Computed values

HSE06-D3//r²SCAN+rVV10 run on InCl3 on (2×1) Si0.5Ge0.5(100) with the dimer dangling bonds saturated by hydrogen, one H per dimer atom, coverage 0.82 per nm², reacted: its In on 1 Ge, 1 of its Cl on 1 Si, inserted into a surface bond, and in the surface 1 Ge-Si bond opened (remark: not checked against measurements; one random arrangement of the alloy; counts from the monomer, though the vapour can be largely dimers; other products may be lower) finished: reactive adsorption energy from the gas (negative if exothermic) = -1.31 eV